Calculated properties

face-centered cubic Pd, +1.5% (111) biaxial strain / LAK / average DOS within approximately ±0.2 eV of the Fermi level: 2.318 states/eV per atom / average electron speed at the Fermi level: 2.595 10⁵ m/s / E_strained − E_unstrained: 3.953 meV atom⁻¹ / half-trace of the in-plane stress tensor (compression negative): 2.425 GPa
Pt3O4 (Pm-3n, cubic), -0.5% [001] uniaxial strain / SevenNet-l3i5 (machine-learned potential) / cell volume per atom: 13.0 Å3/atom
ScPd6Te (P4/mmm, tetragonal) / LDA / formation enthalpy: -0.55 eV per atom
C7H5NS5 (P-1, triclinic), -1.5% [100] uniaxial strain / HSE06+D3(BJ) / calculated band gap Eg: 1.71 eV
Rb2Se5 (C2/m, monoclinic) / r2SCAN+D3(BJ) / mh* (harmonic average over directions): 0.494 m₀
TlInBiH (P3m1, trigonal) / r²SCAN / mh* (harmonic average over directions): 0.234 m₀
S (C2/c, monoclinic), strained +1.5% in shear between [010] and [001] / LDA / mh* (harmonic average over directions): 0.309 m₀ / E_strained − E_unstrained: 0.245 meV atom⁻¹ / shearing stress: 0.241 GPa
O3-NaScO2, strained +4.5% in shear between [0001] and [1-100] / GGA-PBEsol / calculated band gap Eg: 3.94 eV
TiWCSi (R3m, rhombohedral), -1.2% (0001) biaxial strain / PET-MAD-S 1.6 (machine-learned potential) / E_strained − E_unstrained: 2.981 meV atom⁻¹ / half-trace of the in-plane stress tensor (compression negative): -2.968 GPa
Pb2In2O5 (Immm, orthorhombic) / r²SCAN / CBM effective mass: 1.06 m₀
SrAuTeF (P4/nmm, tetragonal) / HSE06 / calculated band gap Eg: 1.43 eV
stannite-type Cu2CdSiTe4, -1.2% (110) biaxial strain / HSE06 / CBM effective mass: 0.21 m₀
CsTl2TaSe4 (I-42m) / GGA-PBEsol (remark: without LO-TO splitting) / highest optical phonon frequency at Γ: 274 cm^-1
ZnInAlTe4 (I-4, tetragonal) / LDA (remark: doubtful: it includes the strain energy of another functional's geometry) / formation enthalpy: -0.34 eV per atom
CSe2 (Pnma, orthorhombic) / MVS / calculated min. direct gap: 2.797 eV
CO2 (Fm-3m, cubic) / rev-vdW-DF2 / average DOS within approximately ±0.2 eV of the Fermi level: 0.713 states/eV per atom / average electron speed at the Fermi level: 3.875 10⁵ m/s / relative energy E_rel (reference: Pa-3 structure): 3443 meV atom⁻¹
Ca3Nb2O8 (R-3m, rhombohedral) / MS2 / formation enthalpy: -2.90 eV per atom
Ba2CuAg3O4 (C2/m, monoclinic), +2.4% (001) biaxial strain, out-of-plane dimension fixed / CHGNet 0.3.0 (machine-learned potential) / E_strained − E_unstrained: 6.972 meV atom⁻¹ / half-trace of the in-plane stress tensor (compression negative): 2.111 GPa
Co7Sn (Fm-3m, cubic) / OFR2 / spin polarisation near the Fermi level: -65.47 % / maximum spin magnetic moment on a single atom: 1.792 Bohr magnetons
Mg6S4SeTe (Cm, monoclinic) / r²SCAN / theoretical density: 2.672 g/cm^3 / average nearest-neighbor distance: 2.486 Å / cell length a: 21.43 Å / b: 4.134 Å / lattice constant c: 7.146 Å / conventional-cell β: 109.3 degrees
Fe7Pb7F34 (C2/m, monoclinic) / r2SCAN+rVV10 (remark: not the ground state) / formation enthalpy: -2.63 eV per atom
Ge4S2SeTe (R3m), R3m order with 20% unlike pairs / r²SCAN / cell length a: 3.912 Å / lattice constant c: 42.32 Å / theoretical density: 4.985 g/cm^3 / average nearest-neighbor distance: 2.618 Å
Sr3MnFeO7 (Cmcm) / r²SCAN (remark: not the ground state) / cell volume per atom: 12.3 Å3/atom
SrSbO3 (C2/m, monoclinic) / MACE-MPA-0 (machine-learned potential) / bulk elastic modulus: 114 GPa
VCuSn2 (P4/mmm, tetragonal) / optB88-vdW (remark: not the ground state; doubtful) / average DOS within approximately ±0.2 eV of the Fermi level: 0.910 states/eV per atom / average electron speed at the Fermi level: 3.744 10⁵ m/s / GH: 20.56 GPa / polycrystalline Young's modulus (Hill): 57.64 GPa / stiffness matrix element C11: 134.7 GPa / stiffness matrix element C12: 63.63 GPa
Eu3SnZnTe5 (R3m, rhombohedral), +1.5% (0001) biaxial strain / r²SCAN (remark: doubtful: the average over energy may be far from the value at the Fermi level itself, and can even change the other way) / average DOS within approximately ±0.2 eV of the Fermi level: 0.963 states/eV per atom / spin polarisation near the Fermi level: 95.08 %
BaCaMnO4 (I4mm) / GGA-PBEsol (remark: doubtful) / CBM effective mass: 0.40 m₀
CaMn2As2 (P4/nmm, tetragonal) / PBEsol+SOC (remark: not the ground state) / maximum spin magnetic moment on a single atom: 3.684 Bohr magnetons / maximum on-site orbital magnetic moment (absolute value): 0.031 Bohr magnetons
Li2MgCl4 (Cmmm, orthorhombic) / r²SCAN (remark: doubtful) / mh* (harmonic average over directions): 1.477 m₀
In3AlN2As2 (Pm), on the lattice of Ga3AlN2As2 / r²SCAN / average nearest-neighbor distance: 2.097 Å
Pt2CuAl (P2/m, monoclinic), +1% [001] uniaxial strain / r²SCAN / cell length a: 4.406 Å / b: 2.847 Å / lattice constant c: 4.876 Å / theoretical density: 14.04 g/cm^3 / average nearest-neighbor distance: 2.613 Å / minimum first-shell distance around Pt: 2.613 Å
CeSc2In3 (P4/mmm, tetragonal) / HISS / calculated band gap Eg: 0.00 eV